- CsAg2Cl3 [Cmcm]: HSE06@PBE calculated energy band gap 3.7 eV
- Ba2CaTaO6 (010) [C2/m], 11.9 Å film: WC calculated energy band gap 0.0 eV
- YWC2 (110) [Pnma], 7.2 Å film: mTASK calculated energy band gap 0.0 eV
- Hägg carbide chi-Fe5C2 (001), 4.9 Å film: HSE06 calculated energy band gap 0.0 eV
- Pt4Cu2InGa [I4/mmm]: HSE06 calculated energy band gap 0.0 eV
- Al2Te5 [C2/m]: HISS+SOC calculated energy band gap 1.5 eV
- InBi2Se4 [R-3m]: HSE06+D3(BJ) calculated energy band gap 0.0 eV
- ScZrRuAg (110) [P4mm], 4.5 Å film: vdW-DF3-opt1 calculated energy band gap 0.0 eV
- Pb2SnS2Te (10-10) [P-3m1], 3.7 Å film: HSE06 (remark: doubtful: the cell's symmetry or starting geometry may have kept it from a lower structure) calculated energy band gap 0.7 eV
- WAlO4 [P-3m1]: r²SCANh calculated energy band gap 4.2 eV
- YNi2Cu4, (101)-oriented film, about 8 Å thick (on the ordered crystal's own axes), with Pd for the outermost Cu: HSE06 calculated energy band gap 0.0 eV
- ytterbium hexaboride (110) [Pm-3m], 5.8 Å film: PBEsol (remark: 4f levels left out) calculated energy band gap 0.0 eV; vs measured: bulk YbB6 (Pm-3m): band gap 0.3 eV (approximate, between B 2p valence and Yb 5d conduction states)
- Ta2WCu, (110)-oriented film, about 9 Å thick, with Pt for the outermost Cu: HISS calculated energy band gap 0.0 eV
- Sc4PdAg3 (110) [P4/mmm], 7.1 Å film: PBEsol calculated energy band gap 0.0 eV
- ScGaN2 [R-3m]: LAK calculated energy band gap 2.1 eV
- Y2CuAl3 [P3m1], (11-20) surface, 6.6 Å film: HISS calculated energy band gap 0.0 eV
- K2S2O5 (010) [P21/m], 12.3 Å film: vdW-DF2 calculated energy band gap 3.2 eV
- Pd3In2As (100) [Cmc21], 5.8 Å film: BEEF-vdW calculated energy band gap 0.0 eV
- Hf2Au2In (101) [P42/mnm], 10.2 Å film: HISS calculated energy band gap 0.0 eV
- Sc5Co2 (001) [C2/c], 9.5 Å film: LDA calculated energy band gap 0.0 eV
- MgHfZrAg (110) [P4mm], 11.1 Å film: mTASK calculated energy band gap 0.0 eV
- RuCu [P-6m2]: r2SCAN calculated energy band gap 0.0 eV
- MgPdGa [I4mm]: HSE06 calculated energy band gap 0.0 eV
- Sr3AgIn, (001)-oriented film, about 11 Å thick ({110} on the underlying tetragonal axes): HISS calculated energy band gap 0.0 eV
- WCo3Al2 (101) [P4/mmm], 7.9 Å film: HSE06 calculated energy band gap 0.0 eV
- ScSb5Se6Te3 [Cm]: r²SCAN+rVV10 calculated energy band gap 0.7 eV
- BiSbOS2 [Cm]: HSE06 calculated energy band gap 2.0 eV
- CsKMnCl4Br2 [I-4m2]: HSE06 calculated energy band gap 1.4 eV
- Hg2Zn3S4Se [Cm]: r2SCAN calculated energy band gap 1.0 eV
- rutile-type chromium dioxide (100), 11.0 Å film: rev-vdW-DF2+U calculated energy band gap 0.0 eV
- Co2TeO3Cl2 [P21/m], 2D sheet, 1 layer: HSE06 calculated energy band gap 3.3 eV
- LuPtSi [Fdd2]: BEEF-vdW calculated energy band gap 0.0 eV